| crystal | symmetry | system | method | remark | result |
|---|---|---|---|---|---|
| first transition state in the aqueous cleavage of the Si-O bond of Si(OH)3-OH by NH2OH (by its O) | - | 3 further explicit waters, etchant at 1 mol/L, associative path; at this point: Si-O forms | ωB97M-V/SMD//B3LYP-D4 | - | Si-O Wiberg bond order (bond to the leaving group) 0.76; intrinsic atomic orbital charge on the central Si 1.89 e; intrinsic atomic orbital charge on the leaving O -0.93 e; Si-O Wiberg bond order (forming bond) 0.22 |
| wurtzite ZnO | P6_3mc, #186 | carbon atom occupying an oxygen lattice site (C_O), in the growth that favours it most, with chemical potentials relative to the elements of 0 eV for C and -3.28 eV for O | r2SCAN with HSE06 band edges | not checked against measurements | formation energy with Fermi level at valence band top (charge +2) 1.87 eV; formation energy with Fermi level at valence band top (charge +1) 2.87 eV; formation energy with Fermi level at valence band top (charge 0) 4.22 eV; formation energy with Fermi level at valence band top (charge -1) 6.42 eV; formation energy with Fermi level in mid gap 4.14 eV |
| interstitial-site O at the 86° asymmetric boundary joining (8 -9 1 5) and (4 -3 -1 -15) grain surfaces in Ru (hcp) | - | site ranked 27 of 143 from the most stable by a learned potential, 0.97 solute atoms per nm² | PBEsol + Landauer transport | the same calculation in r2SCAN missed its lab check on pure metals' clean boundaries | specific resistance added to the clean boundary's 0.005 fΩ m²; specific resistance 0.820 fΩ m²; mean electron reflection probability (incident from the (8 -9 1 5) grain) 54.3 %; mean electron reflection probability (incident from the (4 -3 -1 -15) grain) 60.2 %; Landauer conductance per area 0.6979 ×10¹⁵ S/m² |
| methyl-terminated amorphous SiO2 with residual OH (2.8 Si-CH3 and 1.4 OH per nm²), a model of SiOCH | - | reaction O-H* + Ru(EtCp)(NC4H4) → O-Ru(NC4H4)* + EtCpH (Ru(EtCp)(NC4H4) = (ethylcyclopentadienyl)(pyrrolyl)ruthenium), 1.45 nm² cell, gas at 10 Pa | transition-state theory on HSE06-D3(BJ)//r2SCAN+rVV10 | r2SCAN+rVV10 missed its lab check on sticking probabilities; a lower path may exist; one patch of a glass that a learned potential made; the slab may have a lower form; with estimated vibrations | log10 of the rate constant of the reaction from the adsorbed state in s⁻¹ (250 °C) -13.0 |
| amorphous Ga-Zn oxide (Ga:Zn = 2:1) | - | O atom (bonded to 2 Ga and 1 Zn; 2.95 Å from the defect) at interstitial H (charge -1; as a hydroxyl; nearest metals Ga at 2.5 Å, Ga at 2.5 Å, Zn at 2.9 Å, Ga at 3.0 Å and Ga at 3.2 Å) | r²SCAN | not checked against measurements; a learned potential made the glass; metals trap two of the electrons, and in HSE06 such forms are almost never as stable as charge +1; includes a lasting rearrangement of the glass; without the cell's charged background, about 0.2 eV higher per unit of positive charge; with the core hole its sign may differ | initial-state O 1s binding-energy shift (relative to its element's mean in the defect-free film) -0.34 eV; initial-state O 1s binding-energy shift (relative to the same atom without the defect) 0.06 eV |
| amorphous InGaZnO4 of low density (5.24 g/cm³) | - | O atom (bonded to 1 In, 1 Ga and 1 Zn; 2.96 Å from the defect) at interstitial H (charge -1; as H on metal; nearest metals Zn at 1.6 Å, Zn at 1.7 Å, In at 3.3 Å, Zn at 3.4 Å and Zn at 3.4 Å) | r²SCAN | such values missed their lab check; a learned potential made the glass; usually not the lowest form at this charge | quadrupole coupling C_Q of ¹⁷O 4.67 MHz; field-gradient asymmetry η 0.81 |
| CF2 adsorbed on bare Si(100), with buckled dimers (p(2×2)) | - | coverage 0.85 per nm², intact | r2SCAN+rVV10 | this method missed its lab check | adsorption energy (negative if bound) -2.61 eV |
| gas-phase reaction In(OEt)3 → In(OH)(OEt)2 + C2H4 | - | - | transition-state theory on ωB97M-V//PBE0-D3(BJ) | not checked against measurements | log10 of the high-pressure rate constant in s⁻¹ (200 °C) -14.5; log10 of the high-pressure rate constant in s⁻¹ (300 °C) -9.5; log10 of the high-pressure rate constant in s⁻¹ (400 °C) -6.0 |
| clean (110) facet of Mo | - | dicarbonyl(methylcyclopentadienyl)(nitrosyl)molybdenum adsorbed, 1.12 nm² cell | optB88-vdW//r2SCAN+rVV10 | not checked against measurements; the adsorbed molecule has a nearly broken bond | molecular adsorption energy (negative if bound) -5.97 eV |
| Li-Au compound Li3Au | Fm-3m, #225 | r2SCAN structure | HSE06 + Boltzmann transport with a constant relaxation time | the same calculation in r2SCAN missed its lab check on Hall coefficients for a constant mean free path; the lattice has imaginary phonons at 295 K in one or more functionals; the mean Hall coefficient's sign depends on the scattering that is assumed | ordinary weak-field Hall coefficient at 295 K (negative if electron-like) 0.590 ×10⁻¹⁰ m³/C |
| the gas-phase dissociation AlMePh → AlMe + Ph | - | - | PBE0-D3(BJ)//ωB97X-D3(BJ) | not checked against measurements | bond dissociation energy at 0 K 2.40 eV |
| CH3OH on Si-terminated NbSi2(10-12) | - | - | optB88-vdW//rev-vdW-DF2 | the same calculation in rev-vdW-DF2 missed its lab check on binding energies | harmonic free energy of adsorption at 10 Pa (200 °C) 0.57 eV; harmonic free energy of adsorption at 10 Pa (300 °C) 0.80 eV; harmonic free energy of adsorption at 10 Pa (400 °C) 1.03 eV |